At the HSE06 on r2SCAN geometries level, a Ga atom (bonded to 4 O; 3.28 Å from the defect) at an O vacancy holding one H (charge +1; as H on metal; the missing O was bonded to 2 In and 1 Ga; nearest metals Ga at 1.8 Å, In at 2.3 Å, In at 2.7 Å, Zn at 3.2 Å and In at 3.5 Å) in InGaZnO4 (amorphous, low density, 4.75 g/cm³) (remark: such values missed their lab check; a learned potential made the glass; the sign means little, as η is near 1) shows a ⁷¹Ga quadrupole coupling C_Q (eQV_zz/h) of -21.6 MHz.